With r2SCAN ΔSCF on r2SCAN+rVV10 geometries, we obtain for a surface Hf atom (bonded to 7 O; 2.0 Å below the adsorbate-free surface's top heavy atom) beside intact adsorbed Hf(NMe2)4 on (-111)-oriented monoclinic HfO2 with a hydroxylated surface holding 2.3 terminal OH, 2.3 bridged OH and 2.3 H2O per square nanometre (surface coverage 0.76 nm⁻²) (remark: its lab check passed, but had no case like this; at best metastable, as a reacted form is lower; a bond of the surface opens; less sure for a transition metal in a compound) a Hf 4f7/2 binding energy shift relative to the substrate peak of 0.23 eV, an initial-state component of the Hf 4f7/2 binding energy shift with respect to the substrate line of 0.12 eV and a Hf 4f7/2 core-level shift from the substrate line (final-state part only) of 0.11 eV.